When a (0001)-oriented C40 tantalum disilicide surface (6.6 Å film) is calculated with DFT-PBE, the mean distance to the nearest neighbour is 2.614 Å, the distance between the film's outermost nuclei is 4.564 Å and the shortest distance between two atoms is 2.558 Å.